Simulation summary

* loss of one H atom from adsorbed RuHCl(CO)3 to the Ru(0001) surface, leaving RuCl(CO)3* and H*: r2SCAN+rVV10//rev-vdW-DF2 (remark: the same calculation in rev-vdW-DF2 missed its lab check; a ligand is bound by another atom than usual) activation barrier from the adsorbed reactant 0.36 eV